Simulation summary

formula; symmetry; method; remark; static dielectric constant; experiment
Ba2CrO4; Pnma; r2SCAN+U and HSE06; has imaginary modes; 21.6; -
Cu2ZrTeSe2; C2/m, No. 12; r2SCAN; -; 15.8; -
1T-Li2MnO2; -; r2SCAN+U and HSE06; -; 13.1; -
NiSc2TiO6; R3; r2SCAN+U and HSE06; -; 19.1; -
Ca7Mg2N6; C2/m, No. 12; r2SCAN; -; 20.2; -
MnCrO4; Cmcm; r2SCAN+U and HSE06; -; 9.4; -
ZnAl4S7; Pmn21, No. 31; r2SCAN and r2SCAN+rVV10; -; 6.3; -
8H-BaMnO3; P63/mmc, No. 194; r2SCAN+U and HSE06; -; 23.0; -
Cs2AgVS4; Fddd; r2SCAN and r2SCAN+rVV10; -; 6.7; -
C16H10CdCl2N10S2; P-1; r2SCAN and r2SCAN+rVV10; -; 4.1; -
AgZnNiF6; C2/c, No. 15; r2SCAN+U and HSE06; -; 6.5; -
In2SiTe6; C2/c, No. 15; r2SCAN and r2SCAN+rVV10; -; 30.0; -
NbIrSe4; Cm, No. 8; r2SCAN and r2SCAN+rVV10; -; 20.9; -
Mg2Pd3O8; C2/m, No. 12; r2SCAN; -; 10.7; -
Nd3CuSiS7; P63, No. 173; r2SCAN; -; 14.4; -
Cu(AsF6)F; Imma, No. 74; r2SCAN and HSE06; -; 4.6; -
SrCuAs; P63/mmc, No. 194; r2SCAN; -; 18.3; -
SrTm2O4; Pnma; r2SCAN; -; 16.8; -
CrSbF4; Pmn21, No. 31; r2SCAN+U and HSE06; -; 8.9; -
ZnCr2O7; P21, No. 4; r2SCAN; -; 6.6; -
RbGeB3O7; Pna21, No. 33; r2SCAN; -; 5.5; -
RbHoS2; R-3m, No. 166; r2SCAN and r2SCAN+rVV10; -; 10.9; -
TlCu(SO4)(OH); P21/m; r2SCAN+rVV10 and HSE06; -; 15.5; -
GdLu3S6; P21/m, No. 11; r2SCAN and PBEsol; -; 17.0; -
CaFe4(PO4)4; P1; r2SCAN+U and HSE06; -; 6.4; -
claudetite II (As2O3); P21/c, No. 14; r2SCAN and r2SCAN+rVV10; -; 7.2; As2O3 (senarmontite type, Fd-3m): static permittivity = 3.3
Bi2OSe2; Cmc21; r2SCAN and r2SCAN+rVV10; -; 65.0; -
Na2Cd(SO4)2; C2/c; r2SCAN; -; 8.5; -
CsSO3F; P21/c, No. 14; r2SCAN; -; 5.0; -
SnNb2O6; R3m, No. 160; r2SCAN; -; 68.7; -
Cs3Fe2Br9; P63/mmc, No. 194; r2SCAN+U+rVV10 and HSE06; -; 6.6; -
CaV2O6; C2/m, No. 12; r2SCAN; -; 11.3; static permittivity = 10.2 (ceramic, microwave frequency)